tetragonal CrAg8 (space group I4/mmm, tetragonal) was studied in DFT-r2SCAN, where its softest optical mode frequency at q = 0 (negative if unstable) equals 89.97 cm^-1. rhombohedral ZnAl2SiO6 (space group R3, rhombohedral) was studied in DFT-r2SCAN, where its cell volume per atom equals 8.7 Å³ per atom. NaAlSe2 (space group R-3m) was studied in BEEF-vdW (remark: without LO-TO splitting), where its highest Γ-point phonon frequency equals 358 cm^-1. Within PBEsol+D3(BJ), monoclinic AsTe2 (space group C2/m, monoclinic) (+1.5% shear strain between [001] and [010]) is found to have a softest optical mode frequency at q = 0 (negative if unstable) of 39.17 cm^-1.